DFT results

formula & symmetry & system & functional & remark & S at carrier concentration 1e+18 cm⁻³ and T = 300 K [uV/K] & S at carrier concentration 1e+19 cm⁻³ and T = 300 K [uV/K] & S at carrier concentration 1e+20 cm⁻³ and T = 300 K [uV/K] & S at carrier concentration 1e+21 cm⁻³ and T = 300 K [uV/K] \\
\hline
2H-CuGaO2 & P6_3/mmc, #194 & p-type conduction & HSE06 with spin–orbit coupling & - & 817 & 619 & 420 & 220 \\
barium zinc fluoride Ba2Zn7F18 & P-1, #2 & p-type conduction & HSE06 with spin–orbit coupling & The holes are so heavy that they may hop rather than move in bands, which the calculation assumes & 756 & 558 & 360 & 162 \\
magnesium tin fluoride Mg2SnF6 & P-31m, #162 & p-type conduction & r²SCAN with spin–orbit coupling & - & 595 & 398 & 210 & 85 \\
RuSi4P4 & P1 & electrons & r²SCAN with spin–orbit coupling & - & -488 & -295 & -134 & -57 \\